Computed values

PBEsol gives Co4TiGe in P-6m2 a formation energy of -0.18 eV/atom.
PBEsol predicts that CaAl2SnO6 in R32 (at 15 GPa) has a volume of 9.4 Å³/atom.
LAK gives WPF in P-6m2 (remark: doubtful: it includes the strain energy of another functional's geometry) a formation energy of -0.42 eV/atom.
LDA predicts that TiFe6Ge6 in P6/mmm has a magnetic moment of 0.64 μB/atom.
PBE+D3(BJ) predicts that ordered GaTe0.125Se0.875 in P3m1 (+1% uniaxial strain along [11-20]) has a theoretical smallest direct gap of 0.465 eV.
r²SCAN+D3(BJ) gives ordered MoS1.75Se0.25 in Cm (remark: doubtful) an electron effective mass of 0.64 m_e.
PBE gives ordered Ta0.25Nb0.75P in Cc (Cc order with 38% unlike pairs) an energy relative to the C2 order of -0.022 meV/atom.
LDA gives In2Te5 in I4/m (+2.25% uniaxial strain along [001], other dimensions held) a theoretical band gap of 0.72 eV.
Stillinger-Weber (force field) predicts that Zn2Hg2SeSTe2 in Pmm2 (remark: without LO-TO splitting) has a highest zone-center phonon of 415 cm-1.
PET-OMat-S (machine-learned potential) predicts that AuInSSe in R3m (remark: without LO-TO splitting) has a highest zone-center phonon of 202 cm-1.
SevenNet-0 (machine-learned potential) gives ZrZn3 in Pm-3m a longitudinal speed of sound in a polycrystal of 4.667 km/s, a transverse speed of sound in a polycrystal of 2.299 km/s and an elastic Debye temperature of 299.8 K.
MACE-MPA-0 (machine-learned potential) gives Pt2Si3 in P63/mmc (-0.75% biaxial strain in the (0001) plane) (remark: without LO-TO splitting) a highest zone-center phonon of 333 cm-1.
r²SCAN+rVV10 gives InB3N3As in Pmm2 (at 0.5 GPa) a theoretical band gap of 0.00 eV.
PBE+U predicts that Rb3VO3F2 in Fmm2 has a magnetic moment of 0.00 μB/atom.
PBEsol predicts that CsNaSnF6 in P3m1 (remark: doubtful) has a hole mass (harmonic mean over directions) of 5.649 m_e.
r²SCAN gives ordered InP0.75As0.25 in Cm (+1% biaxial strain in the (010) plane) a theoretical band gap of 0.65 eV.
LDA gives C15 ScAl2 a volume of 17.3 Å³/atom.
PBE0@PBE gives WMo3S3Te5 in Pm (at 2 GPa) a theoretical band gap of 1.63 eV.
PBEsol gives BaSrTi2O6 in Cm (+1.6% biaxial strain in the (010) plane, other dimensions held) a mean distance to the nearest neighbour of 2.045 Å, a shortest distance from Ba to its first shell of neighbours of 2.788 Å and a longest distance from Ba to its first shell of neighbours of 2.963 Å.
LDA (VWN) predicts that aluminum orthotantalate (AlTaO4) in P-4m2 has a theoretical band gap of 3.00 eV.
PBEsol gives KLaSn2O6 in P4/mmm (at 10 GPa) a volume of 12.7 Å³/atom.
PBE predicts that NiI2 in C2/m (-1.6% uniaxial strain along [100]) has a magnetic moment of 0.00 μB/atom.
Experiment gives Pd (Fm-3m) a bulk modulus of 180.8 GPa (fcc). r²SCAN predicts that Pd in Fm-3m has a bulk modulus of 186 GPa.
r²SCAN+rVV10 gives WMoP2Cl2 in P-6m2 a density of states within about 0.2 eV of the Fermi level of 0.640 states/eV per atom.